Simulation summary

## Cd5Se4S (#156)
r²SCAN+rVV10 results
ΔHf: -0.73 eV/atom